Simulation summary

r2SCAN predicts that an H atom (of a hydroxyl; nearest O at 0.974 and 2.34 Å; its O has In at 2.11 Å (which has 6 O), In at 2.20 Å (6 O), In at 2.33 Å (6 O)) at interstitial H (charge +1; as a hydroxyl; nearest metals In at 2.5 Å, In at 2.6 Å, In at 2.6 Å, In at 3.0 Å and In at 3.4 Å) in non-crystalline In2O3 (remark: such values missed their lab check, which had only other elements; a learned potential made the glass) has a NQCC C_Q for ²H of 0.273 MHz and an asymmetry ηQ of the quadrupole coupling tensor of 0.04. LAK on r²SCAN geometries gives an H atom (neighbours Ga at 1.72 Å (which has 4 O), In at 1.93 Å (5 O); nearest O at 2.49 and 2.56 Å) at interstitial H (charge -1; as H on metal; nearest metals Ga at 1.7 Å, In at 1.9 Å, Ga at 3.0 Å, Ga at 3.3 Å and In at 3.3 Å) in amorphous In-Ga oxide (In:Ga = 1:2) (remark: such values missed their lab check, which had only other elements; a learned potential made the glass; usually not the lowest form at this charge) a NQCC C_Q for ²H of 0.065 MHz and an asymmetry ηQ of the quadrupole coupling tensor of 0.22. HSE06 on r²SCAN geometries predicts that an H atom (neighbours Ga at 1.55 Å (which has 3 O), In at 2.41 Å (5 O); nearest O at 2.61 and 2.65 Å) at an O vacancy holding two H (charge 0; as two H on metals; the missing O was bonded to 2 In and 2 Ga; nearest metals Ga at 1.8 Å, In at 2.3 Å, Ga at 2.5 Å, In at 2.6 Å and Ga at 3.5 Å) in amorphous indium gallium oxide with an atomic In:Ga ratio of 3:1 (remark: such values missed their lab check, which had only other elements; a learned potential made the glass) has a NQCC C_Q for ²H of 0.081 MHz and an asymmetry ηQ of the quadrupole coupling tensor of 0.15. LAK on r²SCAN geometries gives an H atom (of a hydroxyl; nearest O at 0.974 and 2.11 Å; its O has Zn at 2.01 Å (which has 4 O), Zn at 2.08 Å (4 O), Zn at 2.14 Å (5 O)) at interstitial H (charge +1; as a hydroxyl; nearest metals Zn at 2.5 Å, Zn at 2.5 Å, Zn at 2.5 Å, Zn at 2.6 Å and Zn at 2.8 Å) in In-Ga-Zn oxide (amorphous, 5:1:6 metal atomic ratio) (remark: such values missed their lab check, which had only other elements; a learned potential made the glass; includes a lasting rearrangement of the glass) a NQCC C_Q for ²H of 0.273 MHz and an asymmetry ηQ of the quadrupole coupling tensor of 0.01.